Q: What does PBE0@PBE give for NaTaS3 (space group R3m) (at 2 GPa)?
A: The computed direct band gap is 3.139 eV.

Task: estimate the DFT (PBEsol) result for cubic perovskite calcium titanate (at 6 GPa).
Answer: computed direct band gap 2.364 eV
When CaTiO3 (orthorhombic perovskite, Pnma) at ambient pressure is measured, the smallest direct gap is 3.5 eV (Gamma-Gamma, approximate).

Task: estimate the DFT (r2SCAN) result for Ge2SeTe (space group Cm) (-2% biaxial strain in the (010) plane).
Answer: computed direct band gap 0.725 eV

Q: What does HSE06@PBE give for a sheet of GaN?
A: The computed direct band gap is 3.841 eV.

Q: What does HSE06@PBE give for Ga2Al2P3As (space group Amm2) (-1.2% uniaxial strain along [010])?
A: The computed direct band gap is 2.109 eV.

Q: What does PBE0@PBE give for Bi3AsO7 (space group P-1)?
A: The computed direct band gap is 4.121 eV.

Q: What does PBE+D4 give for In2BAlN4 (space group I-4) (+2% biaxial strain in the (001) plane, other dimensions held)?
A: The computed direct band gap is 1.241 eV.

Q: What does GW (G0W0@PBE) give for w-aluminum nitride (+0.5% uniaxial strain along [1-100])?
A: The computed direct band gap is 5.610 eV.
As measured, unstrained AlN (2H, P63mc) has a band gap of 6.2 eV (300 K).

Q: What does WC give for B1 calcium sulfide (+0.75% biaxial strain in the (001) plane)?
A: The computed direct band gap is 3.078 eV.
As measured, unstrained CaS (NaCl structure, Fm-3m) has a smallest direct gap of 5.34 eV (2 K, at X).

Q: What does GW (G0W0@LDA) give for Cs3Cl2Br (space group P-6m2)?
A: The computed direct band gap is 6.759 eV.

Q: What does HSE06@PBE give for Al2PAs (space group P3m1) (-0.75% biaxial strain in the (0001) plane)?
A: The computed direct band gap is 2.966 eV.

Task: estimate the DFT (LDA) result for Hf2ZrTiSe8 (space group P-3m1) (+1.2% biaxial strain in the (0001) plane) (remark: doubtful: the gap is so narrow that the bands may be crossed or inverted).
Answer: computed direct band gap 0.131 eV